First-principles data

compound, case, functional, remark, result
the reaction Ru(EtCp)(dmpd)* → Ru(dmpd)* + (EtCp)* on Ru(10-15), "dmpd: 2,4-dimethylpentadienyl", rev-vdW-DF2, this method puts whole depositions too far uphill, reaction energy (each species adsorbed separately) -1.84 eV
decomposition of surface-bound Si2H6 to surface-bound SiH3SiH2 and H on Mo(110) with 1.7 coadsorbed (CH3)3CN per nm², slab cell with a surface area of 1.75 nm², r2SCAN+rVV10//rev-vdW-DF2, "not checked against measurements; an adsorbed state may be short-lived; only a state on top of the layer, and a chemisorbed one may have been missed; it may split as it lands", reaction energy (each species adsorbed separately) -3.29 eV
amorphous SiO2 surface with an OH density of 4.1 nm⁻², "reaction [C2H3O2]* + Mo(CO)6 → [C2H3O2]Mo(CO)5* + CO at a full inhibitor layer of acetic acid (bound by AcOH + OH* → C2H3O2* + H2O; 3.4 per nm²), in-plane cell area 1.45 nm²", optB88-vdW//r2SCAN+rVV10, not checked against measurements; one patch of a glass that a learned potential made; the slab has a lower form, reaction energy (from the separated reactants to the adsorbed products) -0.02 eV; reaction energy (from the separated reactants to the separated products) 0.24 eV
amorphous Si28B24N54C8H10 cell representing SiBCN with 8 at.% H, "reaction B-C + H2O → B-OH + H-C of one molecule with one B-C bond, at one 1.42 Å bond picked for a low transition state, with the attacked B bonded to 1 N and 1 C, and the leaving C to 1 B and 2 Si at angles of 117° and 125° to the bond", r2SCAN+rVV10, this method missed its lab check on reaction energies; the glass is a bond-switching model; this glass's gap and easiest reactions may be those of defects; the molecule splits at another bond first; the attacked bond doesn't fully break, "reaction energy (from the free gas and the empty glass, negative if favourable) -2.14 eV"
NH2NH(ads) → NH2(ads) + NH(ads) on Cu(111), -, rev-vdW-DF2, not checked against measurements, reaction energy (each species adsorbed separately) -0.60 eV
bare Rh(111), "reaction F* + H* → HF (ligand's removal by adsorbed hydrogen; following HF → F* + H*), 0.99 nm² cell", RPBE//r2SCAN+rVV10, not checked against measurements; its electronic state is in doubt; r2SCAN+rVV10's magnetism here may be an artefact, "reaction energy (to the separated products) -0.13 eV; reaction energy (to the adsorbed products, before desorption) -0.05 eV; desorption energy of the gaseous product -0.08 eV"
decomposition AlHCl* → AlH* + Cl* over Al-terminated γ-TiAl(110), -, optB88-vdW//rev-vdW-DF2, this method puts whole depositions too far uphill, reaction energy (each species adsorbed separately) 0.18 eV
surface decomposition of CH2CHCHCH2* to CH2CHCHCH* + H* on the Al termination of θ-CuAl2(001), -, rev-vdW-DF2, not checked against measurements, reaction energy (each species adsorbed separately) 0.49 eV
H/Si(100)-(2×1) at one H per dimer atom, "reaction Si-H* + SiCl4 → Si-Cl* + SiHCl3, in-plane cell area 1.18 nm²", r2SCAN+rVV10, not checked against measurements, reaction energy (from the separated reactants to the adsorbed products) -0.35 eV; reaction energy (from the separated reactants to the separated products) -0.06 eV; desorption energy of the gaseous product 0.29 eV
the reaction CH2OH* → CH2* + OH* on Si-terminated C49-TiSi2(021) (axes a < c < b), -, r2SCAN+rVV10//rev-vdW-DF2, not checked against measurements, reaction energy (each species adsorbed separately) -1.33 eV
SiClF3_ads → SiClF2_ads + F_ads on silicon-terminated tetragonal MoSi2(112), -, rev-vdW-DF2, not checked against measurements, reaction energy (each species adsorbed separately) -1.02 eV
amorphous HfO2, "reaction Hf-O + HCl → Hf-Cl + H-O of one molecule with one Hf-O bond, at one 2.12 Å bond picked as typical, with the attacked Hf bonded to 6 O, and the leaving O to 4 Hf at angles of 89°, 102° and 137° to the bond", r2SCAN+rVV10, this method missed its lab check on reaction energies; a learned potential made the glass; other bonds change too; the search is unsure in glasses with a metal; the molecule falls apart with no barrier, "reaction energy (from the free gas and the empty glass, negative if favourable) 1.61 eV"
the reaction Al(CH2CHCH2)* → Al* + CH2CHCH2* on Al/Ni-terminated NiAl(110), -, rev-vdW-DF2, this method puts whole depositions too far uphill, reaction energy (each species adsorbed separately) 0.75 eV
*SiClN(CH3)2 → *SiN(CH3)2 + *Cl on the Ni/Si-terminated NiSi(111) facet, -, optB88-vdW//rev-vdW-DF2, not checked against measurements; the surface itself rearranges, reaction energy (each species adsorbed separately) -0.23 eV
(2×1) phase of H-covered Si(001), "reaction H(g) + H* → H2(g) (abstraction by a radical) at a surface Ge atom next to Si, in-plane supercell area 2.36 nm²", r2SCAN+rVV10, not checked against measurements, "reaction energy (from the separated reactants to the separated products) -1.45 eV; reaction energy (from the separated reactants to the adsorbed products, before desorption) -1.47 eV; desorption energy of the gaseous product 0.02 eV"
HN(CH3)2(a) → N(CH3)2(a) + H(a) on the W(110) facet, -, optB88-vdW//rev-vdW-DF2, not checked against measurements, reaction energy (each species adsorbed separately) -0.68 eV
the reaction Ti(N(CH3)2)3Cp(NH)* + H* → Ti(N(CH3)2)2Cp(NH)* + HN(CH3)2* on N/Ti-terminated TiN(100), -, r2SCAN+rVV10//rev-vdW-DF2, this method puts whole depositions too far uphill, reaction energy (each species adsorbed separately) -1.84 eV
amorphous Si3N4 with 4.3 NH2 and 4.3 NH per 100 Å² of surface, "reaction N-H* + SiH3Cl → N-SiH2Cl* + H2, in-plane cell area 1.16 nm²", optB88-vdW//r2SCAN+rVV10, not checked against measurements; its edge-sharing tetrahedra may be unusually reactive; one patch of a glass that a learned potential made; other bonds change too; the slab has a lower form, reaction energy (from the separated reactants to the adsorbed products) -1.27 eV; reaction energy (from the separated reactants to the separated products) -1.14 eV; desorption energy of the gaseous product 0.13 eV
amorphous hydrogenated carbon (a-C:H) containing 36 at.% hydrogen (C96H54 model), "reaction C=C + HF → C(F)-CH of one molecule with one C=C bond, at one 1.37 Å bond picked for a low product, with the attacked C bonded to 1 H and 2 C, and the double bond's other C to 3 C at angles of 108° and 127° to the bond", PBE0-D3(BJ) on r2SCAN+rVV10 geometries, the same calculation in r2SCAN+rVV10 missed its lab check on reaction energies; the glass is a bond-switching model, "reaction energy (from the free gas and the empty glass, negative if favourable) -1.29 eV"
surface step NH2* + O* → NH* + OH* on the Al/Rh-terminated (110) face of RhAl, -, r2SCAN+rVV10//rev-vdW-DF2, not checked against measurements, reaction energy (each species adsorbed separately) 0.12 eV
surface step CH3* + O* → CH2* + OH* on the (111) face of platinum, -, optB88-vdW//rev-vdW-DF2, not checked against measurements, reaction energy (each species adsorbed separately) 0.19 eV
hydroxylated monoclinic ZrO2(-111) with 4.5 bridging OH nm⁻², "reaction O-H* + Hf(MeCp)2Me2 → O-Hf(MeCp)Me2* + MeCpH (Hf(MeCp)2Me2 = dimethylbis(methylcyclopentadienyl)hafnium), in-plane cell area 1.33 nm²", HSE06-D3(BJ)//r2SCAN+rVV10, not checked against measurements, "reaction energy (from the separated reactants to the adsorbed products) -1.78 eV; reaction energy (from the separated reactants to the separated products) -0.89 eV; reaction energy (from the separated reactants to the separated products, with the surface annealed) -1.44 eV; desorption energy of the gaseous product 0.88 eV"
otherwise H-terminated Ge(110), "reaction SiH2(g) → SiH2* (addition to dangling bonds; the Si atom bridges the two sites) at two bonded surface atoms (bare Ge and bare Ge), in-plane supercell area 1.36 nm²", HSE06-D3(BJ)//r2SCAN+rVV10, not checked against measurements; a structure isn't fully relaxed, reaction energy (from the separated reactants to the product) -2.85 eV